Simulation summary

r2SCAN meta-GGA run on cubic ordered Ga0.875Al0.125As in F-43m, substitutional tantalum on the gallium site, atomically ordered alloy, substitution at the 4a Wyckoff site, 4 neighbouring As atoms, average site–As distance 2.46 Å finished: distance from the Ta atom to its nearest neighbour, As (charge +1) = 2.51 Å, displacement of the Ta atom from the lattice site (charge +1) = 0.05 Å, distance from the Ta atom to its nearest neighbour, As (charge 0) = 2.52 Å, displacement of the Ta atom from the lattice site (charge 0) = 0.03 Å